Formula; Method; Remark; Result
the reaction SiCl3CH3* → CH3* + SiCl3* on Ru(0001); r²SCAN+rVV10//rev-vdW-DF2; "the same calculation in rev-vdW-DF2 missed its lab check; further bonds break past the saddle"; "energy barrier for the surface reaction from the adsorbed initial state 0.42 eV; transition-state energy relative to the gas-phase reactant -0.46 eV"
SiF3* dissociation to SiF2* + F* at the (321) surface of molybdenum; RPBE//rev-vdW-DF2; -; energy barrier for the surface reaction from the adsorbed initial state 0.19 eV